Calculated properties

Q: What does DFT (PBE) give for Lu [P63/mmc] (-1.5% uniaxial strain along [0001])?
A: The density of states within about 0.2 eV of the Fermi level is 1.671 states/eV per atom, the mean Fermi velocity is 3.071 10⁵ m/s and the uniaxial stress, positive in tension is -1.387 GPa.

Q: What does DFT (PBE) give for C2 Hf1 Si1 V2 [P3m1] ((0001)-plane biaxial strain: -3.6%, cell clamped out of plane)?
A: The density of states within about 0.2 eV of the Fermi level is 0.681 states/eV per atom and the mean in-plane stress, positive in tension is -17.28 GPa.

Q: What does DFT (PBEsol) give for Ni1 Sb2 Tl1 [P-4m2] (in the TlAlSb2 lattice)?
A: The density of states within about 0.2 eV of the Fermi level is 0.531 states/eV per atom, the mean Fermi velocity is 4.178 10⁵ m/s, the shear modulus (Hill average) is 9.34 GPa, the Young's modulus (Hill average) is 23.33 GPa, the elastic constant C11 is 62.69 GPa and the elastic constant C12 is 6.63 GPa.

Task: estimate the DFT (PBE) result for Al2 Ir1 [P4/mmm] ((001)-plane biaxial strain: +3%, cell clamped out of plane).
Answer: density of states within about 0.2 eV of the Fermi level 0.354 states/eV per atom, mean Fermi velocity 7.801 10⁵ m/s, energy relative to the unstrained cell 27.95 meV/atom and mean in-plane stress, positive in tension 8.247 GPa

Q: What does RPBE give for Ba2BiTaO6 [P4/mmm]?
A: The density of states within about 0.2 eV of the Fermi level is 0.079 states/eV per atom.

Task: estimate the RPBE result for Sn2C3Si3 [P3m1] (remark: doubtful).
Answer: density of states within about 0.2 eV of the Fermi level 0.063 states/eV per atom

Task: estimate the BLYP result for Pd1 Pt1 Si2 [Pmn21] (-2% isotropic strain within the (001) plane).
Answer: density of states within about 0.2 eV of the Fermi level 0.296 states/eV per atom

Task: estimate the DFT (PBEsol) result for C2 N1 Ta3 V3 [P3].
Answer: density of states within about 0.2 eV of the Fermi level 0.435 states/eV per atom